Simulation summary

r²SCAN+rVV10 gives a Mg substitutional on Sc (Mg_Sc) (site 2 of 2) in Sc2PbHfO6 (R3) (on 1 of 8 sublattice sites) a net spin moment of the cell of 1 μB and a largest spin moment on one atom of 0.170 μB.
vdW-DF2 predicts that a neutral Se vacancy (site 7 of 8) in Sn4PtS2Se8 (P3m1) (45-atom cell, from the pure elements) (remark: doubtful: it includes the strain energy of another functional's geometry) has a formation energy of 0.36 eV.
r²SCAN gives the Hf2Nb2CN2(010) surface (Imm2) (t_film = 11.1 Å) a density of states within about 0.2 eV of the Fermi level of 0.370 states/eV per atom.
GGA-PBEsol gives a Rh substitutional on Ge (Rh_Ge) in tetragonal germanium dioxide (on 1 of 8 sublattice sites) (remark: doubtful: differences from other cells or methods may come from unequal k-meshes, smearings or other settings) a largest spin moment on one atom of 0.493 μB.
r²SCAN gives Sn substituting for Sc in thortveitite-type Sc2Ge2O7 (C2/m) (1 in 6) a substitution energy of 6.80 eV.
HSE predicts that ordered Zn0.2Cd0.8Se (I-4) has a volume of 27.7 Å³/atom.
Experimentally, ZnSe0.5Te0.5 (alloy, F-43m) has a band gap of 2.3 eV. SG4 predicts that ordered ZnSe0.5Te0.5 (Cm) has a calculated band gap of 0.91 eV.
HSE predicts that a neutral missing Au atom (v_Au) (site 2 of 5) in TiAu9 (C2/m) (30-site supercell) has a density of states within about 0.4 eV of the Fermi level of 0.345 states/eV per atom.